Computed values

Calculations on Th6CoTl2 (P-62m) with DFT (r2SCAN) yield an interband ε2 (3 eV) of 12 and an interband ε2 (5 eV) of 6.6.